Simulation summary

* Pb₃Sn₂SeTe₄ (space group I4mm), at p = 6 GPa: r2SCAN relative change in volume ΔV/V0 -10.81 %
* SnGeSi₄ (space group P3m1), at p = 1 GPa: r2SCAN relative change in volume ΔV/V0 -1.225 %